Computed values

compound; space group; method; calculated smallest direct gap [eV]
ZrTi2O6; Cm; hybrid DFT (HSE06); 4.742